DFT results

Calculations on wurtzite-structure GaN with 16.7% of its cation sites occupied by La ((0001) film at -2% biaxial strain, one quasi-random Ga40La8N48 cell) with DFT (LDA) (remark: not checked against measurements) yield a square of the thickness-mode electromechanical coupling factor k_t of 1.4 %.
Calculations on wurtzite GaN (stress-free) with DFT-HSE06 (remark: not checked against measurements) yield a square of the thickness-mode electromechanical coupling factor k_t of 1.6 %.
Calculations on wurtzite-structure GaN with 16.7% of its cation sites occupied by Lu ((0001) film at +2% biaxial strain, one quasi-random Ga40Lu8N48 cell) with r2SCAN+rVV10 (remark: not checked against measurements) yield a square of the thickness-mode electromechanical coupling factor k_t of 9.2 %.
With DFT-HSE06, we obtain for wurtzite AlN carrying Hf on the cation sublattice at 8.33% site occupancy and C on the anion sublattice at 8.33% site occupancy (stress-free, one quasi-random Al44Hf4C4N44 cell) (remark: the same calculation in r2SCAN+rVV10 missed its lab check) a square of the thickness-mode electromechanical coupling factor k_t of 10.4 %.
With DFT-PBEsol, we obtain for wurtzite AlN with Ca on 8.33% of the cation sites and Ta on 4.17% of the cation sites (stress-free, one quasi-random Al42Ca4Ta2N48 cell) (remark: the same calculation in r2SCAN+rVV10 missed its lab check) a square of the thickness-mode electromechanical coupling factor k_t of 10.4 %.
With DFT-PBEsol, we obtain for Zn/Zr co-substituted wurtzite AlN with cation-site fractions of 16.7% Zn and 16.7% Zr ((0001) film at -3% biaxial strain, one quasi-random Al32Zn8Zr8N48 cell) (remark: the same calculation in r2SCAN+rVV10 missed its lab check) a square of the thickness-mode electromechanical coupling factor k_t of 5.6 %.
Calculations on Be/Zr co-substituted wurtzite AlN with cation-site fractions of 12.5% Be and 12.5% Zr (stress-free, one quasi-random Al36Be6Zr6N48 cell) with r2SCAN+rVV10 (remark: this method missed its lab check; linear only in small fields; linear only in small strains; functionals disagree widely) yield a square of the thickness-mode electromechanical coupling factor k_t of 1.3 %.
Calculations on wurtzite-structure GaN with 8.33% of its cation sites occupied by In ((0001) film at +1% biaxial strain, one quasi-random Ga44In4N48 cell) with r2SCAN+rVV10 (remark: not checked against measurements) yield a square of the thickness-mode electromechanical coupling factor k_t of 2.6 %.
Calculations on wurtzite AlN with O on 6.25% of the anion sites and compensating vacancies on 2.08% of the cation sites (stress-free, Al47N45O3 cell) with DFT-r2SCAN (remark: the same calculation in r2SCAN+rVV10 missed its lab check) yield a square of the thickness-mode electromechanical coupling factor k_t of 6.4 %.
With DFT-r2SCAN, we obtain for wurtzite-structure Al0.67Sc0.33N with 16.7% of its cation sites occupied by Y ((0001) film at -3% biaxial strain, one quasi-random Al24Sc16Y8N48 cell) (remark: the same calculation in r2SCAN+rVV10 missed its lab check) a square of the thickness-mode electromechanical coupling factor k_t of 12.2 %.
Calculations on Zn/Zr co-substituted wurtzite GaN with cation-site fractions of 16.7% Zn and 16.7% Zr ((0001) film at -2% biaxial strain, one quasi-random Ga32Zn8Zr8N48 cell) with DFT-PBEsol (remark: not checked against measurements) yield a square of the thickness-mode electromechanical coupling factor k_t of 3.6 %.
Calculations on wurtzite GaN carrying Be on the cation sublattice at 2.08% site occupancy and O on the anion sublattice at 2.08% site occupancy (stress-free, one quasi-random Ga47BeN47O cell) with DFT (LDA) (remark: not checked against measurements) yield a square of the thickness-mode electromechanical coupling factor k_t of 1.8 %.
Calculations on Mg/Zr co-substituted wurtzite AlN with cation-site fractions of 4.17% Mg and 4.17% Zr (stress-free, one quasi-random Al44Mg2Zr2N48 cell) with r2SCAN+rVV10 (remark: this method missed its lab check) yield a square of the thickness-mode electromechanical coupling factor k_t of 8.9 %.
Calculations on wurtzite Al0.75Sc0.25N with Zn on 6.25% of the cation sites and compensating vacancies on 2.08% of the N sites (stress-free, one quasi-random Al33Sc12Zn3N47 cell) with DFT-r2SCAN (remark: the same calculation in r2SCAN+rVV10 missed its lab check) yield a square of the thickness-mode electromechanical coupling factor k_t of 13.3 %.
Calculations on wurtzite AlN doped with B (16.7% of all cation sites), with the dopants filling adjacent c-planes in sequence (stress-free, Al40B8N48 cell) with DFT-r2SCAN (remark: the same calculation in r2SCAN+rVV10 missed its lab check) yield a square of the thickness-mode electromechanical coupling factor k_t of 6.8 %.
With DFT (LDA), we obtain for wurtzite GaN with Ca on 16.7% of the cation sites and Ti on 16.7% of the cation sites (stress-free, one quasi-random Ga32Ca8Ti8N48 cell) (remark: not checked against measurements) a square of the thickness-mode electromechanical coupling factor k_t of 5.1 %.
Calculations on Be/Hf co-substituted wurtzite GaN with cation-site fractions of 12.5% Be and 12.5% Hf (stress-free, one quasi-random Ga36Be6Hf6N48 cell) with r2SCAN+rVV10 (remark: not checked against measurements) yield a square of the thickness-mode electromechanical coupling factor k_t of 8.1 %.
Calculations on wurtzite-structure GaN with 4.17% of its cation sites occupied by In (stress-free, one quasi-random Ga46In2N48 cell) with DFT-HSE06 (remark: not checked against measurements) yield a square of the thickness-mode electromechanical coupling factor k_t of 1.7 %.
With DFT-PBEsol, we obtain for wurtzite AlN with Er on 25% of the cation sites (stress-free, one quasi-random Al36Er12N48 cell) (remark: the same calculation in r2SCAN+rVV10 missed its lab check) a square of the thickness-mode electromechanical coupling factor k_t of 13.3 %.
Calculations on wurtzite-structure GaN with 41.7% of its cation sites occupied by Sc ((0001) film at -1% biaxial strain, one quasi-random Ga28Sc20N48 cell) with DFT (LDA) (remark: not checked against measurements) yield a square of the thickness-mode electromechanical coupling factor k_t of 9.5 %.
With DFT (LDA), we obtain for wurtzite-structure GaN with 25% of its cation sites occupied by Sc ((0001) film at 0% biaxial strain, one quasi-random Ga36Sc12N48 cell) (remark: not checked against measurements) a square of the thickness-mode electromechanical coupling factor k_t of 7.6 %.
Calculations on wurtzite-structure Al0.75Sc0.25N with 6.25% cation-site occupancy by germanium and 2.08% charge-compensating metal-site vacancies (stress-free, one quasi-random Al32Sc12Ge3N48 cell) with DFT-HSE06 (remark: the same calculation in r2SCAN+rVV10 missed its lab check) yield a square of the thickness-mode electromechanical coupling factor k_t of 15.4 %.
With DFT-PBEsol, we obtain for wurtzite-structure Al0.67Sc0.33N with 12.5% of its cation sites occupied by B (stress-free, one quasi-random Al26Sc16B6N48 cell) (remark: the same calculation in r2SCAN+rVV10 missed its lab check) a square of the thickness-mode electromechanical coupling factor k_t of 20.8 %.
With DFT-r2SCAN, we obtain for wurtzite-structure Zn0.67Mg0.33O with 4.17% cation-site occupancy by cerium and 4.17% charge-compensating metal-site vacancies (stress-free, one quasi-random Zn28Mg16Ce2O48 cell) (remark: not checked against measurements) a square of the thickness-mode electromechanical coupling factor k_t of 12.8 %.